DFT results

LaLuRh5B4 [Fmm2]
functional: WC
remark: doubtful: it includes the strain energy of another functional's geometry
E_mix (ref. La2Rh5B4 and Lu2Rh5B4, both Fmmm): 15.19 meV atom⁻¹